DFT results

According to r2SCAN, O vacancy with 2 added H atoms near the amorphous SiO2/amorphous InGaZnO4 interface (0.7 Å into the amorphous InGaZnO4 from interface 2) (remark: one site in one model; one charge is only metastable; the passivant doesn't stay bonded at the defect; includes a wider rearrangement of the stack; an unsure charge correction; its depth differs with its charge; the same calculation in HSE06 missed its lab check) has a (+4/+2) charge transition level above the VBM of amorphous InGaZnO4 of 1.95 eV.